Relaxed structures from a DFT study of O substituting for N at the (10-11) twin boundary in WC-type TaN

They can include metastable forms and reference structures, such as a clean host or a free molecule. Learned potentials proposed many of the starting structures, and made any amorphous part.

A slab (N127OTa128, net moment 7.4 μB), relaxed in r2SCAN with the first 32 atoms held:
256
Lattice="5.873 7.6913 0 -5.873 7.6913 0 0 0 42.07" pbc="T T F"
Ta -0.737 2.709 19.839
Ta -2.205 6.555 19.839
Ta 0.731 6.555 19.839
Ta 3.668 6.555 19.839
Ta -3.673 10.4 19.839
Ta -0.737 10.4 19.839
Ta 2.2 10.4 19.839
Ta 0.731 14.246 19.839
N -2.205 4.245 19.977
N 0.731 4.245 19.977
N -3.673 8.09 19.977
N -0.737 8.091 19.977
N 2.2 8.091 19.977
N 5.136 8.091 19.977
N -2.205 11.936 19.977
N 0.731 11.936 19.977
Ta -2.205 4.773 21.974
Ta 0.731 4.772 21.974
Ta -3.673 8.618 21.974
Ta -0.737 8.618 21.974
Ta 2.2 8.618 21.974
Ta 5.136 8.618 21.974
Ta -2.205 12.463 21.974
Ta 0.731 12.464 21.974
N -0.737 3.066 22.296
N 2.2 3.066 22.296
N -5.142 6.912 22.296
N -2.205 6.911 22.296
N 0.731 6.911 22.296
N 3.668 6.912 22.296
N -0.737 10.757 22.296
N 2.2 10.757 22.296
Ta -0.738 2.937 6.5
Ta 2.199 2.937 6.5
Ta -5.143 6.783 6.5
Ta -2.206 6.783 6.5
Ta 0.73 6.783 6.5
Ta 3.667 6.783 6.5
Ta -0.738 10.629 6.5
Ta 2.199 10.629 6.5
N -2.206 4.611 6.814
N 0.731 4.611 6.814
N -3.674 8.457 6.814
N -0.738 8.457 6.814
N 2.199 8.457 6.814
N 5.136 8.457 6.814
N -2.206 12.302 6.814
N 0.731 12.302 6.814
Ta 0.731 1.246 8.35
Ta -3.674 5.092 8.35
Ta -0.738 5.092 8.35
Ta 2.199 5.092 8.35
Ta -2.206 8.938 8.35
Ta 0.731 8.938 8.35
Ta 3.667 8.938 8.35
Ta -0.738 12.783 8.35
N -0.738 2.897 8.647
N 2.199 2.897 8.647
N -5.142 6.742 8.647
N -2.206 6.742 8.647
N 0.731 6.742 8.647
N 3.667 6.742 8.647
N -0.738 10.588 8.647
N 2.199 10.588 8.647
Ta -2.206 3.409 10.267
Ta 0.731 3.409 10.267
Ta -3.674 7.255 10.267
Ta -0.737 7.255 10.267
Ta 2.199 7.255 10.267
Ta 5.136 7.255 10.267
Ta -2.206 11.101 10.267
Ta 0.731 11.101 10.267
N 0.731 1.207 10.58
N -3.674 5.053 10.58
N -0.737 5.053 10.58
N 2.199 5.053 10.579
N -2.206 8.899 10.579
N 0.731 8.899 10.58
N 3.667 8.899 10.58
N -0.737 12.744 10.579
Ta -0.737 1.728 12.171
Ta -2.206 5.574 12.171
Ta 0.731 5.574 12.171
Ta 3.667 5.574 12.171
Ta -3.674 9.419 12.171
Ta -0.737 9.419 12.171
Ta 2.199 9.419 12.171
Ta 0.731 13.265 12.171
N -2.205 3.37 12.488
N 0.731 3.37 12.488
N -3.674 7.216 12.488
N -0.737 7.216 12.488
N 2.199 7.216 12.488
N 5.136 7.216 12.488
N -2.205 11.062 12.488
N 0.731 11.062 12.488
Ta -0.737 3.892 14.08
Ta 2.199 3.892 14.08
Ta -5.142 7.738 14.08
Ta -2.205 7.738 14.08
Ta 0.731 7.738 14.08
Ta 3.668 7.738 14.08
Ta -0.737 11.583 14.08
Ta 2.199 11.583 14.08
N -0.737 1.688 14.395
N -2.205 5.534 14.395
N 0.731 5.534 14.395
N 3.668 5.534 14.395
N -3.674 9.379 14.395
N -0.737 9.379 14.395
N 2.199 9.379 14.395
N 0.731 13.225 14.395
Ta 0.731 2.211 15.987
Ta -3.674 6.057 15.987
Ta -0.737 6.057 15.987
Ta 2.199 6.057 15.987
Ta -2.205 9.902 15.987
Ta 0.731 9.902 15.987
Ta 3.668 9.902 15.987
Ta -0.737 13.748 15.987
N -0.737 3.849 16.304
N 2.2 3.849 16.304
N -5.142 7.694 16.304
N -2.205 7.694 16.304
N 0.731 7.694 16.304
N 3.668 7.694 16.304
N -0.737 11.54 16.304
N 2.199 11.54 16.304
Ta -2.205 4.364 17.898
Ta 0.731 4.364 17.899
Ta -3.673 8.21 17.898
Ta -0.737 8.21 17.898
Ta 2.2 8.21 17.898
Ta 5.136 8.21 17.898
Ta -2.205 12.056 17.898
Ta 0.731 12.056 17.898
N 0.732 2.167 18.23
N -3.673 6.013 18.23
N -0.737 6.013 18.23
N 2.2 6.013 18.23
N -2.205 9.859 18.23
N 0.731 9.859 18.23
N 3.668 9.859 18.23
N -0.737 13.704 18.23
Ta 0.731 2.603 23.875
Ta -3.673 6.449 23.875
Ta -0.737 6.449 23.875
Ta 2.2 6.449 23.875
Ta -2.205 10.295 23.875
Ta 0.731 10.295 23.875
Ta 3.668 10.295 23.875
Ta -0.737 14.14 23.875
N -2.205 4.807 24.223
N 0.731 4.806 24.223
N 3.668 4.807 24.223
N -3.673 8.652 24.223
N -0.737 8.652 24.223
N 2.2 8.652 24.223
N 5.136 8.652 24.223
N 0.731 12.498 24.223
Ta -0.737 4.291 25.799
Ta 2.2 4.291 25.799
Ta -5.141 8.137 25.799
Ta -2.205 8.137 25.799
Ta 0.732 8.137 25.799
Ta 3.668 8.137 25.799
Ta -0.737 11.983 25.799
Ta 2.2 11.983 25.798
N 0.732 2.65 26.114
N -3.673 6.496 26.114
N -0.737 6.496 26.114
N 2.2 6.496 26.114
N -2.205 10.342 26.115
N 0.732 10.342 26.114
N 3.668 10.342 26.114
N -0.737 14.187 26.114
Ta -0.737 2.131 27.705
Ta -2.205 5.976 27.705
Ta 0.731 5.976 27.705
Ta 3.668 5.976 27.705
Ta -3.673 9.822 27.705
Ta -0.737 9.822 27.705
Ta 2.2 9.822 27.705
Ta 0.732 13.667 27.705
N -0.737 4.333 28.024
N 2.199 4.333 28.024
N -5.141 8.179 28.024
N -2.205 8.18 28.024
N 0.732 8.18 28.024
N 3.668 8.179 28.024
N -0.737 12.025 28.024
N 2.2 12.025 28.024
Ta -2.204 3.813 29.614
Ta 0.731 3.813 29.614
Ta -3.673 7.66 29.614
Ta -0.737 7.662 29.614
Ta 2.2 7.66 29.614
Ta 5.137 7.659 29.614
Ta -2.205 11.506 29.615
Ta 0.732 11.505 29.615
N -0.736 2.171 29.932
N -2.204 6.018 29.931
N 0.731 6.018 29.931
N 3.668 6.017 29.931
N -3.674 9.863 29.932
N -0.737 9.864 29.932
N 2.202 9.863 29.932
N 0.732 13.709 29.931
Ta 0.731 1.65 31.525
Ta -3.67 5.493 31.52
Ta -0.736 5.495 31.52
Ta 2.197 5.494 31.52
Ta -2.206 9.345 31.522
Ta 0.733 9.345 31.522
Ta 3.669 9.341 31.524
Ta -0.737 13.183 31.521
N -2.2 3.855 31.841
N 0.729 3.854 31.842
N -3.673 7.707 31.834
N -0.736 7.711 31.833
N 2.2 7.707 31.834
N 5.137 7.704 31.833
N 0.734 11.55 31.841
N -2.207 11.551 31.84
Ta -0.735 3.343 33.434
Ta -5.137 7.18 33.432
Ta -2.206 7.197 33.434
Ta 0.732 7.199 33.434
Ta 3.665 7.18 33.431
Ta -0.736 11.035 33.448
Ta 2.205 11.032 33.449
Ta 2.195 3.342 33.45
N -3.664 5.541 33.749
N -0.734 5.543 33.745
N 2.186 5.542 33.748
N -0.735 13.227 33.745
N 0.725 1.695 33.762
N -2.209 9.391 33.761
N 0.735 9.391 33.759
N 3.676 9.386 33.762
Ta -0.735 1.014 35.322
Ta -2.215 4.998 35.303
Ta 0.742 5.013 35.316
Ta 3.656 4.95 35.318
Ta -3.683 8.793 35.331
Ta -0.736 8.78 35.318
Ta 2.21 8.794 35.33
Ta 0.748 12.644 35.326
O -0.731 3.501 35.547
N 2.163 3.529 35.586
N -5.132 7.302 35.561
N -2.223 7.335 35.561
N 0.746 7.338 35.566
N 3.658 7.296 35.561
N -0.736 11.21 35.582
N 2.232 11.209 35.582

A slab (N127OTa128, net moment 4.8 μB), relaxed in r2SCAN with the first 32 atoms held:
256
Lattice="5.873 7.6913 0 -5.873 7.6913 0 0 0 42.07" pbc="T T F"
Ta -0.737 2.709 19.839
Ta -2.205 6.555 19.839
Ta 0.731 6.555 19.839
Ta 3.668 6.555 19.839
Ta -3.673 10.4 19.839
Ta -0.737 10.4 19.839
Ta 2.2 10.4 19.839
Ta 0.731 14.246 19.839
N -2.205 4.245 19.977
N 0.731 4.245 19.977
N -3.673 8.09 19.977
N -0.737 8.091 19.977
N 2.2 8.091 19.977
N 5.136 8.091 19.977
N -2.205 11.936 19.977
N 0.731 11.936 19.977
Ta -2.205 4.773 21.974
Ta 0.731 4.772 21.974
Ta -3.673 8.618 21.974
Ta -0.737 8.618 21.974
Ta 2.2 8.618 21.974
Ta 5.136 8.618 21.974
Ta -2.205 12.463 21.974
Ta 0.731 12.464 21.974
N -0.737 3.066 22.296
N 2.2 3.066 22.296
N -5.142 6.912 22.296
N -2.205 6.911 22.296
N 0.731 6.911 22.296
N 3.668 6.912 22.296
N -0.737 10.757 22.296
N 2.2 10.757 22.296
O 0.731 2.656 5.11
Ta -0.682 2.943 6.432
Ta 2.143 2.943 6.432
Ta -5.142 6.781 6.513
Ta -2.21 6.779 6.504
Ta 0.731 6.785 6.51
Ta 3.671 6.779 6.504
Ta -0.744 10.628 6.492
Ta 2.205 10.628 6.492
N -2.197 4.603 6.799
N -3.683 8.438 6.823
N 5.144 8.438 6.823
N -0.741 8.455 6.82
N 2.202 8.455 6.82
N -2.214 12.295 6.799
N 0.731 12.301 6.81
N 0.731 4.656 6.859
Ta -3.673 5.088 8.349
Ta -2.21 8.943 8.344
Ta 3.672 8.944 8.344
Ta -0.739 12.779 8.349
Ta 0.731 1.253 8.352
Ta -0.741 5.091 8.356
Ta 2.203 5.091 8.356
Ta 0.731 8.942 8.35
N -2.209 6.742 8.647
N 3.671 6.742 8.647
N -0.742 10.586 8.646
N 2.203 10.586 8.646
N -0.735 2.906 8.654
N 2.197 2.906 8.654
N -5.142 6.74 8.651
N 0.731 6.746 8.655
Ta -2.203 3.41 10.265
Ta 0.731 3.41 10.263
Ta -3.675 7.256 10.266
Ta -0.739 7.258 10.266
Ta 2.201 7.258 10.266
Ta 5.137 7.255 10.266
Ta -2.208 11.101 10.265
Ta 0.731 11.101 10.265
N 0.731 1.206 10.582
N -3.674 5.053 10.579
N -0.738 5.057 10.582
N 2.2 5.057 10.582
N -2.207 8.9 10.579
N 0.731 8.902 10.58
N 3.669 8.9 10.579
N -0.737 12.744 10.579
Ta -0.737 1.729 12.17
Ta -2.205 5.574 12.17
Ta 0.731 5.575 12.17
Ta 3.667 5.574 12.17
Ta -3.674 9.42 12.17
Ta -0.738 9.421 12.17
Ta 2.2 9.421 12.17
Ta 0.731 13.265 12.17
N -2.205 3.372 12.489
N 0.731 3.372 12.489
N -3.674 7.216 12.489
N -0.737 7.217 12.489
N 2.2 7.217 12.489
N 5.136 7.216 12.489
N -2.205 11.063 12.489
N 0.731 11.063 12.488
Ta -0.737 3.893 14.079
Ta 2.199 3.893 14.079
Ta -5.142 7.738 14.079
Ta -2.205 7.738 14.079
Ta 0.731 7.739 14.079
Ta 3.668 7.738 14.079
Ta -0.737 11.584 14.079
Ta 2.2 11.584 14.079
N -0.737 1.689 14.396
N -2.205 5.534 14.396
N 0.731 5.535 14.396
N 3.668 5.534 14.396
N -3.674 9.38 14.396
N -0.737 9.38 14.395
N 2.2 9.38 14.395
N 0.731 13.225 14.396
Ta 0.731 2.211 15.987
Ta -3.673 6.057 15.987
Ta -0.737 6.057 15.986
Ta 2.2 6.057 15.986
Ta -2.205 9.903 15.986
Ta 0.731 9.903 15.986
Ta 3.668 9.903 15.986
Ta -0.737 13.748 15.987
N -0.737 3.849 16.304
N 2.2 3.849 16.304
N -5.142 7.695 16.304
N -2.205 7.695 16.304
N 0.731 7.695 16.304
N 3.668 7.695 16.304
N -0.737 11.54 16.304
N 2.2 11.54 16.304
Ta -2.205 4.364 17.898
Ta 0.731 4.364 17.898
Ta -3.673 8.21 17.898
Ta -0.737 8.21 17.898
Ta 2.2 8.21 17.898
Ta 5.136 8.21 17.898
Ta -2.205 12.056 17.898
Ta 0.731 12.056 17.898
N 0.731 2.168 18.231
N -3.673 6.013 18.231
N -0.737 6.013 18.231
N 2.2 6.013 18.231
N -2.205 9.859 18.231
N 0.731 9.859 18.231
N 3.668 9.859 18.231
N -0.737 13.705 18.231
Ta 0.731 2.603 23.875
Ta -3.673 6.449 23.875
Ta -0.737 6.449 23.875
Ta 2.2 6.449 23.875
Ta -2.205 10.295 23.875
Ta 0.731 10.295 23.875
Ta 3.668 10.295 23.875
Ta -0.737 14.141 23.875
N -2.205 4.807 24.224
N 0.731 4.807 24.224
N 3.668 4.807 24.223
N -3.673 8.653 24.224
N -0.737 8.652 24.224
N 2.2 8.652 24.223
N 5.136 8.652 24.224
N 0.731 12.498 24.223
Ta -0.737 4.291 25.799
Ta 2.2 4.292 25.799
Ta -5.141 8.137 25.799
Ta -2.205 8.137 25.799
Ta 0.732 8.137 25.799
Ta 3.668 8.137 25.799
Ta -0.737 11.983 25.798
Ta 2.2 11.983 25.799
N 0.731 2.651 26.115
N -3.673 6.496 26.114
N -0.737 6.496 26.115
N 2.2 6.496 26.114
N -2.205 10.342 26.115
N 0.732 10.342 26.115
N 3.668 10.342 26.115
N -0.737 14.188 26.114
Ta -0.737 2.131 27.706
Ta -2.205 5.977 27.706
Ta 0.731 5.977 27.706
Ta 3.668 5.976 27.705
Ta -3.673 9.823 27.706
Ta -0.737 9.823 27.705
Ta 2.2 9.823 27.705
Ta 0.732 13.668 27.705
N -0.737 4.333 28.025
N 2.199 4.334 28.024
N -5.141 8.18 28.024
N -2.205 8.18 28.024
N 0.732 8.18 28.024
N 3.668 8.18 28.024
N -0.737 12.025 28.024
N 2.201 12.025 28.024
Ta -2.204 3.813 29.616
Ta 0.731 3.813 29.616
Ta -3.673 7.662 29.613
Ta -0.737 7.663 29.614
Ta 2.2 7.661 29.613
Ta 5.137 7.66 29.613
Ta -2.206 11.505 29.614
Ta 0.733 11.506 29.614
N -0.736 2.172 29.934
N -2.204 6.018 29.931
N 0.731 6.018 29.931
N 3.668 6.018 29.928
N -3.674 9.864 29.933
N -0.736 9.865 29.933
N 2.201 9.864 29.933
N 0.733 13.709 29.928
Ta 0.732 1.65 31.527
Ta -3.67 5.494 31.516
Ta -0.736 5.496 31.522
Ta 2.197 5.494 31.516
Ta -2.206 9.348 31.525
Ta 0.733 9.348 31.524
Ta 3.668 9.341 31.527
Ta -0.736 13.181 31.515
N -2.205 3.854 31.847
N 0.732 3.854 31.847
N -3.673 7.708 31.832
N -0.736 7.716 31.831
N 2.201 7.708 31.831
N 5.137 7.704 31.829
N -2.209 11.549 31.842
N 0.737 11.549 31.842
Ta -0.736 3.348 33.45
Ta -5.132 7.177 33.42
Ta -2.204 7.197 33.427
Ta 0.731 7.197 33.427
Ta 3.66 7.177 33.42
Ta -0.736 11.036 33.45
Ta 2.186 3.344 33.458
Ta 2.214 11.035 33.457
N -3.664 5.545 33.737
N 2.192 5.545 33.737
N -0.736 5.562 33.725
N -0.736 13.223 33.731
N 0.725 1.694 33.769
N -2.212 9.392 33.77
N 0.739 9.392 33.77
N 3.676 9.385 33.769
Ta -0.735 0.969 35.313
Ta -2.189 5.009 35.324
Ta 0.717 5.01 35.324
Ta 3.656 4.969 35.312
Ta -3.686 8.783 35.337
Ta -0.736 8.771 35.319
Ta 2.214 8.784 35.337
Ta 0.745 12.659 35.312
N -2.221 7.324 35.549
N 0.75 7.325 35.549
N 2.142 3.566 35.604
N -5.123 7.258 35.553
N 3.652 7.26 35.554
N -0.736 11.234 35.577
N 2.26 11.256 35.604
